Co₂Pt₈ZnCd (I4/mmm) was studied in GGA-PBEsol, where its bulk modulus equals 239 GPa.